| Formula | Case | Functional | Remark | Shortest bond from adsorbate F to surface Ir [angstrom] | Shortest bond from adsorbate W to surface O [angstrom] | Largest change in W–F bond distance upon adsorption [angstrom] |
|---|---|---|---|---|---|---|
| WF6 adsorbed on bare IrO2(110) | coverage 0.83 per nm², intact | r²SCAN+rVV10 | partly dissociated, with a bond stretched by over 18%; the thin slab distorts | 1.99 | 1.96 | 0.413 |